DFT results

- Br1 Ca4 Cl1 H6 [C2/m, No. 12]: r²SCAN lowest optical phonon frequency at Γ (imaginary shown as negative) 98.52 1/cm, average ε_∞ 4.276, orientationally averaged refractive index in the long-wavelength limit 2.068